First-principles data

## Zn4SnSiO8 (I-4), In substituting for Zn, 1 in 8
AM05 results
remark: doubtful: it includes the strain energy of another functional's geometry
substitution energy: 0.83 eV

## α-Al₂O₃ (No. 167), Ga atom occupying an Al lattice site, 1 of 16 replaced
PBEsol results
remark: doubtful: it includes the strain energy of another functional's geometry
substitution energy: 2.99 eV

## Na2NiCl4 (Pbam)
PBE results
density: 2.684 g/cm³
mean distance to the nearest neighbour: 2.523 Å
lattice constant a: 6.889 Å
lattice constant b: 11.83 Å
lattice constant c: 3.741 Å
mean distance from Ni to its 6 nearest neighbours: 2.450 Å

## Ta₂V₃Mn (No. 166), Fe atom occupying a vanadium lattice site, 1 of 12 replaced
PET-OMat-S (machine-learned potential) results
substitution energy: -0.11 eV

## HfVNiSi2 (I-4m2), (100) surface, 5.6 Å film
MACE-MPA-0 (machine-learned potential) results
surface energy: 2.05 J/m²

## Mo₃B (No. 63), N atom occupying a B lattice site, 1 of 6 replaced
PBE results
substitution energy: 1.22 eV

## YRh₂Si₂ (No. 139)
r2SCAN results
volume: 16.3 Å³ per atom

## CoRuNi₃Si₁₀ (No. 44)
LDA results
formation energy: -0.50 eV per atom